First-principles data

compound & system & theory & remark & one third of the trace of the isotropic elastic dipole tensor, Tr(P)/3, in the +1 charge state with the Fermi energy at the valence-band edge (positive if the defect expands the lattice) [eV] \\
\hline
zinc-blende SiC & $\mathrm{Na_{i}}$, in the lowest form on its migration path & DFT-r2SCAN & not checked against measurements & 20.7 \\